{"formula": "TaAs", "sg": "I4₁md", "case": "free-standing (001) slab, 2.34 nm thick,, Ta-terminated upper face, dissimilar lower face, 16 atomic layers", "xc": "RPBE on rescaled r2SCAN geometries", "remark": "a lower magnetic state may have been missed; the relaxation wasn't fully converged", "max. site magnetic moment [μB]": 0.67, "minimum local magnetic moment (negative if antiparallel to the largest) [μB]": -0.01, "Σμ_i over all atoms in the 16-atom cell [μB]": 0.69}
{"formula": "TiAl", "sg": "P4/mmm", "case": "free-standing (110) slab, 1.83 nm thick,, hkl in the 4-atom cell basis, number of atomic layers = 13, both surfaces terminated by Al", "xc": "PBEsol on rescaled r2SCAN geometries", "remark": "functionals differ widely on its moments", "max. site magnetic moment [μB]": 0.00}
{"formula": "SiO2", "sg": "P3121", "case": "cleavage on the (10-10) plane, α-quartz structure, cut between atomic planes 0.61 Å apart, with Si outermost on one side and O on the other", "xc": "DFT-r2SCAN", "maximum atomic moment m_max at a rigid cleavage opening of 1.4 Å [μB]": 0.60, "maximum atomic moment m_max at a rigid cleavage opening of 1.9 Å [μB]": 0.62, "maximum atomic moment m_max at a rigid cleavage opening of 2.6 Å [μB]": 0.74, "maximum atomic moment m_max at a rigid cleavage opening of 3.6 Å [μB]": 0.75}
{"formula": "Co", "sg": "P6₃/mmc", "case": "free-standing (0001) slab, 1.19 nm thick,, 6 atomic layers thick, top surface covered by an ordered fluorine overlayer at 9.6 atoms nm⁻²", "xc": "r2SCAN on rescaled PBEsol geometries", "max. site magnetic moment [μB]": 2.05, "minimum local magnetic moment (negative if antiparallel to the largest) [μB]": 0.12, "Σμ_i over all atoms in the 13-atom cell [μB]": 22.48}